DFT results

Calculations on MgCN$_{2}$ (space group R$\bar{3}$m, no. 166) with HSE06 yield a volume of 11 Å3/atom.

With PBEsol, we obtain for Zn$_{2}$MgSeTe$_{2}$ (space group P3m1, no. 156) a volume of 28 Å3/atom.